Computed values

OH-terminated α-cristobalite SiO2(101) bearing 4.9 single Si–OH groups per square nanometer, N atom (in C8H12HfNO2; bonded to 2 C and Hf) of the adsorbed product of the step O-Hf(C5H5)(NMe2)2* + HCOOH → O-Hf(C5H5)(NMe2)(O2CH)* + HNMe2 (earlier: HfCp(NMe2)3 binds at O-H and loses NMe2 as HNMe2), coverage = 0.61/nm2 / r2SCAN ΔSCF on r2SCAN+rVV10 geometries (remark: not checked against measurements; the product may have lower forms) / N 1s binding energy shift vs. N bound to 2 C and Hf in HfCp(NMe2)3 vapor 0.19 eV / N 1s XPS binding energy shift due to initial-state effects, relative to N attached to 2 C and Hf in HfCp(NMe2)3 precursor vapor 0.75 eV / electronic relaxation component of the N 1s core-electron binding energy (CEBE) shift from N coordinated by 2 C and one Hf in gas-phase (C5H5)Hf[N(CH3)2]3 -0.56 eV
beta-silicon nitride, complex formed by Mg at the Si position and P at the Si position, charge -1, atom: N with 1 P at 1.57 Å, 1 Si at 1.70 Å and 1 Mg at 1.98 Å, 1.6 Å from the defect / PBEsol ΔSCF on r2SCAN geometries (remark: such values missed their lab check) / N 1s XPS chemical shift vs. the equivalent site in the defect-free crystal -0.90 eV / N 1s XPS chemical shift vs. the mean of all nitrogen sites in the defect-free crystal -0.81 eV